{"formula": "CaLa2Ag6", "sg": "#191", "xc": "r2SCAN meta-GGA", "interband ε2 (3 eV)": 5.7, "interband ε2 (5 eV)": 5.1}
{"formula": "Hf4Zr3In", "sg": "#71", "xc": "r2SCAN meta-GGA", "interband ε2 (0.5 eV)": 84, "interband ε2 (0.75 eV)": 49, "interband ε2 (1 eV)": 43, "interband ε2 (1.25 eV)": 39, "interband ε2 (1.5 eV)": 30, "interband ε2 (2 eV)": 23}